- orthorhombic Au₂Ag₄InSn₃ in Amm2, No. 38: HSE (remark: doubtful: it includes the strain energy of another functional's geometry) energy of mixing ΔE_mix (reference states: AuAg₂In₂ and AuAg₂Sn₂, both in space group I4mm) 10.27 meV per atom
- Au2Ag4In3Sn in Amm2: PET-OMat-S (machine-learned potential) (remark: doubtful: the cell and its end members may not have kept one structure) energy of mixing ΔE_mix (reference states: AuAg₂In₂ and AuAg₂Sn₂, both in space group I4mm) 14.26 meV per atom